Within r2SCAN+rVV10//rev-vdW-DF2, O₂_ads → 2 O_ads on Ru(0001) (preadsorbed acac, 2.5 nm⁻²) (1.59 nm² cell, acac: acetylacetonate) (remark: the same calculation in rev-vdW-DF2 missed its lab check on clean surfaces' barriers; the barrier may be far too high, as the top wasn't joined to the reactant; no saddle, as the path falls straight to the products) is found to have a height of the proposed path's energy maximum above the individually adsorbed products of 3.77 eV.